compound; case; method; mean Bader net atomic charge on cerium [e]; mean Bader net atomic charge on hafnium [e]; mean Bader net atomic charge on zirconium [e]; mean Bader net atomic charge on oxygen [e]
Ce-substituted Pbca Hf0.5Zr0.5O2 (antipolar orthorhombic), Ce/(all cations) = 12.5%; 0% biaxial strain relative to the polar phase's (111) plane, lowest-energy orientation for this phase, one Hf14Zr14Ce4O64 SQS cell; r2SCAN+rVV10; 2.41; 2.73; 2.69; -1.34